With GGA-PBEsol, we obtain for the (010) surface of ScGaN2 (space group Cm) (5.1 Å film) an electron affinity of 2.90 eV.
Calculations on a (100) slab of Cs2AgCuBr6 (space group I4/mmm) (14.8 Å slab) with HISS+SOC yield an electron affinity of 5.86 eV.
Calculations on a (010) slab of Cu2HgGeSTe3 (space group Cm) (8.5 Å slab) with r²SCAN yield an electron affinity of 4.17 eV.
With optB88-vdW, we obtain for a (001) slab of strontium hexafluorotitanate (space group Fm-3m) (12.8 Å slab) an electron affinity of 4.49 eV.
Calculations on a (0001) slab of 1T-Li2NiO2 (14.8 Å slab) with LDA+U+SOC yield an electron affinity of 1.22 eV.
Calculations on a (100) slab of H2MnOCl2 (space group Pnma) (4.4 Å slab) with GGA-PBEsol yield an electron affinity of 3.56 eV.
Calculations on a (11-20) slab of Al3BN2P2 (space group P3m1) (6.6 Å slab) with GGA-PBEsol yield an electron affinity of 3.63 eV.
With HSE, we obtain for the (11-20) surface of SrCuAs (space group P63/mmc) (4.2 Å film) (remark: doubtful: this k-mesh is coarse for a metal) an electron affinity of 2.37 eV.
With LDA, we obtain for the (010) surface of YAlN2 (space group Pna21) (14.0 Å film) an electron affinity of 2.12 eV.
Calculations on a two-dimensional (2D) nanosheet of NiC4N2H8O4 (space group C2/m) (1 monolayer) with r2SCAN+rVV10 yield an electron affinity of 2.74 eV.
With optB88-vdW, we obtain for a (11-20) slab of BaSrNCl (space group R3m) (7.9 Å slab) an electron affinity of 1.81 eV.
With r²SCAN, we obtain for a (010) slab of Mg2CdS3 (space group Fdd2) (6.0 Å slab) an electron affinity of 3.20 eV.
Calculations on the V_Te^{0} defect (site 2 of 4) in a sheet of ordered W0.25Mo0.75SeTe (supercell of 72 atoms) with GGA-PBEsol (remark: doubtful) yield an electron affinity of 4.48 eV.
With r²SCAN, we obtain for a sheet of HfSnPtS6 an electron affinity of 4.96 eV.
With HSE, we obtain for a (001) slab of EuCoO3 (space group Pnma) (10.5 Å slab) (remark: doubtful) an electron affinity of 4.70 eV.
With SG4, we obtain for the (010) surface of Ca2CdSb2 (space group Pnma) (9.2 Å film) an electron affinity of 3.25 eV.
Calculations on a two-dimensional (2D) nanosheet of Bi3Sb3S2Te7 (space group P1) (1 monolayer) with LDA (remark: doubtful) yield an electron affinity of 4.48 eV.
With LDA, we obtain for a (110) slab of lithium orthoantimonate (space group P2/c) (7.6 Å slab) an electron affinity of 3.40 eV.
Calculations on a two-dimensional (2D) nanosheet of Bi2Sb4SeTe8 with GGA-PBEsol (remark: doubtful) yield an electron affinity of 4.34 eV.
Calculations on a film with its surfaces parallel to the (001) planes of Pb2RuBiO6 (thickness: approx. 8 Å, indexing: ordered cell, substitution: Sn for outermost Pb) with HSE (remark: doubtful) yield an electron affinity of 4.58 eV.
Calculations on the (11-20) surface of GePbC (space group P-3m1) (3.9 Å film) with r²SCAN yield an electron affinity of 4.49 eV.
With GGA-PBEsol, we obtain for the (11-20) surface of InGa3AsSb3 (space group R3m) (8.6 Å film) an electron affinity of 3.95 eV.
Calculations on a sheet of ScTaO4 (space group P2/m) (3 layers) with rVV10 yield an electron affinity of 4.76 eV.
Calculations on a (11-20) slab of RbLiRuF6 (space group P312) (10.6 Å slab) with GGA-PBEsol yield an electron affinity of 5.92 eV.
Calculations on the (100) surface of BaInAlTe4 (space group P4/nbm) (12.8 Å film) with HISS+SOC yield an electron affinity of 3.94 eV.
With GGA-PBEsol, we obtain for a (110) slab of K2Li2SnTe4 (space group Fmm2) (13.0 Å slab) an electron affinity of 4.14 eV.
Calculations on a (010) slab of ordered Si0.5Ge0.5O2 (space group Cmmm) (9.2 Å slab) with GGA-PBEsol yield an electron affinity of 5.53 eV.
With HSEsol+SOC, we obtain for a (100) slab of MgCd2S3 (space group Cmc2_1) (18.4 Å slab) an electron affinity of 3.99 eV.
With WC, we obtain for a (11-20) slab of Y2SSeH2 (space group P-3m1) (3.8 Å slab) an electron affinity of 4.38 eV.
Calculations on a (100) slab of LaYO2Te (space group I4mm) (8.0 Å slab) with r²SCAN yield an electron affinity of 1.17 eV.
Calculations on the (11-20) surface of MgHgBeS3 (space group P3m1) (5.8 Å film) with GGA-PBEsol yield an electron affinity of 3.73 eV.
With HISS, we obtain for the (010) surface of Ca2HfPbO6 (space group P21/c) (11.6 Å film) an electron affinity of 3.66 eV.